Computed values

Ti3VC2P2 (P-3m1), +3.6% uniaxial strain along [0001] | DFT (LDA) | average DOS within approximately ±0.4 eV of the Fermi level: 0.462 states/eV per atom
In4Al2N3As3 (P3m1) | TM | average DOS within approximately ±0.4 eV of the Fermi level: 0.129 states/eV per atom
W2VSnS8 (Imm2), -0.75% biaxial strain in the (010) plane | BEEF-vdW | average DOS within approximately ±0.4 eV of the Fermi level: 0.242 states/eV per atom | spin polarisation in the vicinity of the Fermi level: 31.92 % | maximum site-projected spin moment: 1.144 μ_B
NbSn2PtTe7Se (Pm), uniaxial strain ε = -0.75% along [001] | DFT-HSE06 | average DOS within approximately ±0.4 eV of the Fermi level: 0.339 states/eV per atom
Fe2CoPt3 (Cmmm) | DFT-r2SCAN | average DOS within approximately ±0.4 eV of the Fermi level: 0.645 states/eV per atom | spin polarisation in the vicinity of the Fermi level: -53.96 % | maximum site-projected spin moment: 3.323 μ_B
VPt2S2Se4 (P-3m1), opposite spins on successive (10-10) layers | DFT (LDA) | average DOS within approximately ±0.4 eV of the Fermi level: 0.485 states/eV per atom | maximum site-projected spin moment: 1.294 μ_B
ZrNbSn2S8 (Pm) | rev-vdW-DF2 | average DOS within approximately ±0.4 eV of the Fermi level: 0.225 states/eV per atom
SnZn2SeS2 (C2/m), lattice fixed to that of SnNi2SeS2 | DFT-r2SCAN | average DOS within approximately ±0.4 eV of the Fermi level: 0.131 states/eV per atom
Ca2PdIrIn (Pmmn), Pmmn order with 100% unlike pairs | DFT-PBEsol | average DOS within approximately ±0.4 eV of the Fermi level: 0.460 states/eV per atom | E − E(Pmmn order, 0% unlike pairs): 16.15 meV atom⁻¹
Pb3ZrTiRuO9 (Amm2), +1.2% biaxial strain in the (100) plane | DFT-PBEsol | average DOS within approximately ±0.4 eV of the Fermi level: 0.227 states/eV per atom | spin polarisation in the vicinity of the Fermi level: -28.12 % | maximum site-projected spin moment: 1.003 μ_B | strain energy Es: 2.701 meV atom⁻¹ | average in-plane stress (tensile positive): 2.561 GPa
IrAlO4 (I41md), +2% [110] uniaxial strain, lateral dimensions fixed | DFT-r2SCAN | average DOS within approximately ±0.4 eV of the Fermi level: 0.321 states/eV per atom | strain energy Es: 3.831 meV atom⁻¹ | uniaxial stress (+ tensile, − compressive): 6.680 GPa
HfTiTe4 (Imma) | r2SCAN+D3(BJ) | average DOS within approximately ±0.4 eV of the Fermi level: 0.338 states/eV per atom | ΔE relative to P2/c: 28.36 meV atom⁻¹